DFT results

1. cubic Co [Fm-3m], atomic Cl adsorbate on the (111)-oriented surface, unreconstructed vicinal (332), close-packed B-type steps (triangular microfacet), terrace width 11.3 Å, one Cl per 7.3 Å of step length, Cl in an fcc site at the step, bound to 2 step-edge and 1 terrace Co: PBEsol Cl magnetic moment 0.1 Bohr magnetons